## hexagonal Ti₂AlC (P6₃/mmc, No. 194), Ir interstitial (Irᵢ)
r2SCAN meta-GGA results
remark: not checked against measurements
solution energy (against bulk Ir): -0.44 eV